First-principles data

At the r2SCAN meta-GGA level, MoV$_{3}$O$_{8}$ (C2/m) shows a heat of formation of -2.54 eV/atom.

According to PBE+D3(BJ), In$_{8}$P$_{5}$As$_{3}$ (Pm) has a heat of formation of -0.18 eV/atom.

According to DFT-LDA, Co$_{3}$NiC$_{2}$ (Pm) (remark: doubtful: it includes the strain energy of another functional's geometry) has a heat of formation of 0.02 eV/atom.

At the DFT (PBE) level, HfZrSi2O8 (Cmm2) shows a heat of formation of -2.83 eV/atom.

According to PET-OMat-S (machine-learned potential), Ta$_{2}$RuCu (P4mm) has a heat of formation of -0.10 eV/atom.

At the DFT (PBEsol) level, rhombohedral LaCuO$_{3}$ shows a heat of formation of -2.06 eV/atom.

At the DFT (PBEsol) level, Mg$_{4}$CdZnAs$_{4}$ (Pm) shows a heat of formation of -0.45 eV/atom.

At the DFT (PBE) level, BaHg (Pm-3m) shows a heat of formation of -0.53 eV/atom.

At the DFT-LDA level, HfTi$_{2}$O$_{6}$ (P-3m1) (remark: doubtful: it includes the strain energy of another functional's geometry) shows a heat of formation of -3.55 eV/atom.

At the DFT (PBEsol) level, SnSiSe$_{4}$ (Cmmm) (remark: doubtful: it includes the strain energy of another functional's geometry) shows a heat of formation of -0.10 eV/atom.

At the WC level, ScPb$_{2}$TaO$_{6}$ (P4/mmm) shows a heat of formation of -2.57 eV/atom.

According to DFT-LDA, TaNb$_{2}$VO$_{10}$ (Pm) (remark: doubtful: it includes the strain energy of another functional's geometry) has a heat of formation of -2.89 eV/atom.

At the MACE-MPA-0 (machine-learned potential) level, CdZn$_{3}$S$_{4}$ (Pm) shows a heat of formation of -0.76 eV/atom.

At the DFT-LDA level, W$_{2}$Ta$_{2}$Se$_{3}$Te$_{5}$ (P3m1) (remark: doubtful: it includes the strain energy of another functional's geometry) shows a heat of formation of -0.38 eV/atom.

According to revPBE+D3(BJ), Li9Ge4 (P63/mmc) (remark: doubtful: it includes the strain energy of another functional's geometry) has a heat of formation of -0.41 eV/atom.

At the PBE+U level, Na$_{3}$LuV$_{2}$O$_{8}$ (P2$_{1}$/c) shows a heat of formation of -2.71 eV/atom.